DFT results

r2SCAN+rVV10 run on bare Mo(110) surface, reaction InCp → In* + C5H5* (InCp = (cyclopentadienyl)indium) at a full inhibitor layer of (dimethylamino)trimethylsilane (bound by SiMe3(NMe2) → SiC5H14N* + ½ H2; 2.0 per nm²), less one molecule per cell,, in-plane cell area 1.54 nm² finished: Bader charge on the reacting In atom in the transition state = 0.17 e